Computed values

DFT-r2SCAN predicts that mitrofanovite Pt3Te4 has an rms Fermi velocity of 8.16 10⁵ m/s, a plasma frequency along the a axis of 5.31 eV, an ωp (E ∥ b) of 5.31 eV and an ωp (E ∥ c) of 3.36 eV.

DFT-r2SCAN gives Lu3ZrN4 in C2/m an rms Fermi velocity of 8.05 10⁵ m/s, a plasma frequency along the a axis of 4.68 eV, an ωp (E ∥ b) of 4.72 eV and an ωp (E ∥ c) of 3.75 eV.